{"compound": "a-Al2O3 surface, F surface density 7.2 nm⁻²", "system": "reaction Al(PMe3)* + 3 F* → Al vacancy + AlF3(PMe3)(g) at a top Al atom (originally bonded to 2 O and 2 F), 1.11 nm² cell", "method": "r2SCAN+rVV10", "remark": "not checked against measurements; one patch of a glass that a learned potential made; the surface is metastable, as it has a lower form", "energy to desorb the etch product [eV]": 3.31}
{"compound": "β-ZrF4(100) bearing one additional ZrF4 unit", "system": "reaction Zr(PMe3)2* + 4 F* → ZrF4(PMe3)2(g) at the added Zr atom (originally bonded to 6 F), 1.54 nm² cell", "method": "rev-vdW-DF2//r2SCAN+rVV10", "remark": "not checked against measurements; a state may be metastable", "energy to desorb the etch product [eV]": 2.31}
{"compound": "MgCl2(10-14)", "system": "reaction Mg(NMe2)2* → Mg vacancy + Mg(NMe2)2(g) at a top Mg atom (originally bonded to 5 Cl), 1.56 nm² cell", "method": "rev-vdW-DF2//r2SCAN+rVV10", "remark": "not checked against measurements", "energy to desorb the etch product [eV]": 3.91}
{"compound": "(0001) surface of LaF3", "system": "reaction LaH* + 2 F* → La vacancy + LaHF2(g) at a top La atom (originally bonded to 9 F), 1.33 nm² cell", "method": "HSE06-D3(BJ)//r2SCAN+rVV10", "remark": "not checked against measurements", "energy to desorb the etch product [eV]": 6.20}
{"compound": "(11-20) facet of α-AlF3", "system": "reaction Al(hfac)2* + F* → Al vacancy + AlF(hfac)2(g) at a top Al atom (originally bonded to 5 F), 1.39 nm² cell", "method": "ωB97M-V//r2SCAN+rVV10", "remark": "not checked against measurements; a state may be metastable", "energy to desorb the etch product [eV]": 4.90}
{"compound": "fluorinated wurtzite ZnO (10-10) surface with an F coverage of 11.9 nm⁻²", "system": "reaction ZnI2* → Zn vacancy + ZnI2(g) at a top Zn atom (originally bonded to 4 F and 1 O), 1.34 nm² cell", "method": "ωB97M-V//r2SCAN+rVV10", "remark": "not checked against measurements; a state may be metastable; the surface is metastable, as it has a lower form", "energy to desorb the etch product [eV]": 2.49}
{"compound": "In2O3 (bixbyite), (111) surface, no adsorbates", "system": "reaction InCl3(en)* + 3 H* (on O) → In vacancy holding 3 H + InCl3(en)(g) (en = ethylenediamine) at a top In atom (originally bonded to 5 O), 1.78 nm² cell", "method": "r2SCAN+rVV10", "remark": "not checked against measurements; a state may be metastable; the last uptake includes an O atom's return to its site", "energy to desorb the etch product [eV]": 3.69}
{"compound": "fluorinated beta-Ga2O3(010), 11.6 F/nm²", "system": "reaction Ga(NMe2)3* → Ga vacancy + Ga(NMe2)3(g) at a top Ga atom (originally bonded to 3 F and 2 O), 1.37 nm² cell", "method": "rev-vdW-DF2//r2SCAN+rVV10", "remark": "not checked against measurements; a state may be metastable; the surface is metastable, as it has a lower form", "energy to desorb the etch product [eV]": 4.84}
{"compound": "amorphous HfF4", "system": "reaction HfBr2* + 2 F* → Hf vacancy + HfF2Br2(g) at a top Hf atom (originally bonded to 6 F), 1.39 nm² cell", "method": "rev-vdW-DF2//r2SCAN+rVV10", "remark": "not checked against measurements; one site of one small amorphous model", "energy to desorb the etch product [eV]": 2.15}
{"compound": "(110) surface of ZnF2", "system": "reaction Zn(NH3)2* + 2 F* → Zn vacancy + ZnF2(NH3)2(g) at a top Zn atom (originally bonded to 5 F), 1.65 nm² cell", "method": "RPBE//r2SCAN+rVV10", "remark": "not checked against measurements; a state may be metastable", "energy to desorb the etch product [eV]": 1.88}
{"compound": "bare anatase TiO2(101)", "system": "reaction Ti(hfac)4* + 4 H* (on O) → Ti vacancy holding 4 H + Ti(hfac)4(g) at a top Ti atom (originally bonded to 5 O), 1.55 nm² cell", "method": "r2SCAN+rVV10", "remark": "not checked against measurements; a state may be metastable; crowded by its periodic images", "energy to desorb the etch product [eV]": 1.94}
{"compound": "β-ZrF4(100) slab", "system": "reaction Zr(CH3)* + 3 F* → Zr vacancy + ZrF3(CH3)(g) at a top Zr atom (originally bonded to 6 F), 1.54 nm² cell", "method": "r2SCAN+rVV10", "remark": "not checked against measurements", "energy to desorb the etch product [eV]": 3.42}
{"compound": "bare monoclinic HfO2(-111)", "system": "reaction Hf(CF3COO)4* + 4 H* (on O) → Hf vacancy holding 4 H + Hf(CF3COO)4(g) at a top Hf atom (originally bonded to 6 O), 1.31 nm² cell", "method": "ωB97M-V//r2SCAN+rVV10", "remark": "not checked against measurements; a state may be metastable", "energy to desorb the etch product [eV]": 7.20}
{"compound": "chlorinated monoclinic HfO2(-111), with 9.2 Cl per nm²", "system": "reaction Hf(CH3CN)* + 4 Cl* → Hf vacancy + HfCl4(CH3CN)(g) at a top Hf atom (originally bonded to 4 O and 3 Cl), 1.31 nm² cell", "method": "RPBE//r2SCAN+rVV10", "remark": "not checked against measurements; includes the strain of a crowded layer; may include a rearrangement of the surface", "energy to desorb the etch product [eV]": 0.06}
{"compound": "fluorinated (-111)-oriented slab of monoclinic ZrO2 with 18.0 × 10¹⁴ fluorine atoms per cm²", "system": "reaction Zr(NMe2)* + 3 F* → Zr vacancy + ZrF3(NMe2)(g) at a top Zr atom (originally bonded to already come out onto the surface, 6.4 Å from its site, and has 6 F), in a rebuilt form of the surface, 1.33 nm² cell", "method": "RPBE//r2SCAN+rVV10", "remark": "not checked against measurements; includes a rearrangement of the surface; the surface has many rebuilt forms, and lower ones may exist; the surface is metastable, as it has a lower form", "energy to desorb the etch product [eV]": 0.38}
{"compound": "surface-fluorinated rutile-type SnO2(110) with an areal F density of 9.3 nm⁻²", "system": "reaction Sn(HCOO)* + 3 F* → Sn vacancy + SnF3(HCOO)(g) at a top Sn atom (originally bonded to 5 O and 1 F), 1.29 nm² cell", "method": "RPBE//r2SCAN+rVV10", "remark": "not checked against measurements; a state may be metastable; sensitive to the slab's thickness", "energy to desorb the etch product [eV]": 2.08}
{"compound": "fluorinated bixbyite Y2O3(111) with 3.1 F/nm²", "system": "reaction Y(CH3)* + 2 F* → Y vacancy + YF2(CH3)(g) at a top Y atom (originally bonded to 3 O and 3 F), 1.94 nm² cell", "method": "HSE06-D3(BJ)//r2SCAN+rVV10", "remark": "not checked against measurements", "energy to desorb the etch product [eV]": 8.28}
{"compound": "NiCl2(10-14) + 1 NiCl2 unit", "system": "reaction Ni(acac)* + Cl* → NiCl(acac)(g) at the added Ni atom (originally bonded to 4 Cl), 1.44 nm² cell", "method": "ωB97M-V//r2SCAN+rVV10", "remark": "not checked against measurements", "energy to desorb the etch product [eV]": 1.96}
{"compound": "(010) surface of YF3", "system": "reaction Y(C2H5)* + 2 F* → Y vacancy + YF2(C2H5)(g) at a top Y atom (originally bonded to 8 F), 1.66 nm² cell", "method": "rev-vdW-DF2//r2SCAN+rVV10", "remark": "not checked against measurements", "energy to desorb the etch product [eV]": 5.41}
{"compound": "bare MgO(100) surface", "system": "reaction Mg(hfac)2* + 2 H* (on O) → Mg vacancy holding 2 H + Mg(hfac)2(g) at a top Mg atom (originally bonded to 5 O), 1.41 nm² cell", "method": "HSE06-D3(BJ)//r2SCAN+rVV10", "remark": "not checked against measurements; a state may be metastable; crowded by its periodic images", "energy to desorb the etch product [eV]": 3.38}
{"compound": "δ-ZnCl2(100) surface", "system": "reaction Zn(HCOO)* + Cl* → Zn vacancy + ZnCl(HCOO)(g) at a top Zn atom (originally bonded to 4 Cl), 1.82 nm² cell", "method": "HSE06-D3(BJ)//r2SCAN+rVV10", "remark": "not checked against measurements", "energy to desorb the etch product [eV]": 2.86}
{"compound": "fivefold site on the (01-12) surface of GaF3", "system": "reaction Ga(NH3)* + 3 F* → Ga vacancy + GaF3(NH3)(g) at a top Ga atom (originally bonded to 5 F), 2.01 nm² cell", "method": "r2SCAN+rVV10", "remark": "not checked against measurements", "energy to desorb the etch product [eV]": 5.57}
{"compound": "(110) surface of NiF2", "system": "reaction Ni* + 2 F* → Ni vacancy + NiF2(g) at a top Ni atom (originally bonded to 5 F), 1.20 nm² cell", "method": "RPBE//r2SCAN+rVV10", "remark": "not checked against measurements", "energy to desorb the etch product [eV]": 2.69}